Computed values

ScYS2 (R3m, no. 160)
functional: r2SCAN meta-GGA
ρλ product along the least favorable axis: 81.9 ×10⁻¹⁶ Ω m²